Relaxed structures from a DFT study of the reaction SiHCl3* → SiHCl2* + Cl* on Si-terminated Mo3Si(110) precovered with 8.9 Cl per nm²

They can include metastable forms and reference structures, such as a clean host or a free molecule. Learned potentials proposed many of the starting structures, and made any amorphous part.

A slab (Cl12Mo48Si24), relaxed in rev-vdW-DF2 with the first 32 atoms held:
84
Lattice="11.9807 0 0 -3.9936 11.2955 0 0 0 25" pbc="T T F"
Si 5.99 0 6
Si 9.984 1.412 6
Si 1.997 2.824 6
Si 5.99 4.236 6
Si -1.997 5.648 6
Si 1.997 7.06 6
Si 5.99 8.472 6
Si -1.997 9.884 6
Mo 0.499 0.706 6.865
Mo 3.494 0.706 6.865
Mo -0.499 3.53 6.865
Mo 8.486 3.53 6.865
Mo 4.493 6.354 6.865
Mo 7.488 6.354 6.865
Mo 0.499 9.178 6.865
Mo 3.494 9.178 6.865
Mo 7.987 0.706 7.729
Mo 5.99 2.118 7.729
Mo 3.994 3.53 7.729
Mo 1.997 4.942 7.729
Mo 0 6.354 7.729
Mo -1.997 7.766 7.729
Mo 7.987 9.178 7.729
Mo 5.99 10.589 7.729
Mo 1.498 2.118 8.594
Mo 10.483 2.118 8.594
Mo 6.489 4.942 8.594
Mo 9.485 4.942 8.594
Mo 2.496 7.766 8.594
Mo 5.491 7.766 8.594
Mo -1.498 10.589 8.594
Mo 1.498 10.589 8.594
Si 0.017 0.017 9.441
Si 3.976 1.394 9.449
Si 0.002 4.255 9.414
Si 3.978 5.633 9.405
Si 8.016 7.07 9.444
Si -0.008 8.465 9.417
Si 4.007 9.911 9.406
Si 7.982 2.806 9.451
Mo 5.444 3.443 10.314
Mo 1.428 6.294 10.338
Mo -2.529 9.131 10.342
Mo 6.562 9.26 10.296
Mo 9.383 0.668 10.42
Mo 6.522 0.765 10.357
Mo 2.532 3.557 10.401
Mo -1.436 6.436 10.355
Mo 0.009 2.125 11.038
Mo 4.002 7.78 11.047
Mo 9.969 3.524 11.102
Mo 7.959 4.916 11.101
Mo 5.992 6.401 11.091
Mo 1.991 9.171 11.101
Mo -0.019 10.564 11.146
Mo 2.019 0.734 11.215
Mo 0.347 4.808 12.035
Mo 3.552 5.057 12.024
Mo 7.647 10.696 12.009
Mo 4.532 1.977 12.128
Mo 8.366 7.673 12.101
Mo 4.317 10.383 12.056
Mo 7.393 2.198 12.21
Mo -0.331 7.947 12.153
Si 5.927 4.385 12.629
Si 10.16 1.448 12.719
Si 9.948 5.605 12.662
Si 2.085 7.142 12.725
Si 6.043 8.524 12.693
Si 1.965 11.11 12.846
Si -2.048 9.786 12.878
Cl 2.506 1.617 13.603
Si 2.582 3.877 13.95
Cl 5.854 2.679 14.211
Cl 11.377 0.424 14.318
Cl 8.907 2.292 14.329
Cl 8.808 6.423 14.38
Cl 4.933 9.553 14.383
Cl 0.478 4.1 14.482
Cl -0.203 7.627 14.485
Cl 2.873 6.982 14.691
Cl 1.647 10.802 14.907
Cl -1.983 10.115 14.965
Cl 3.309 3.713 15.905
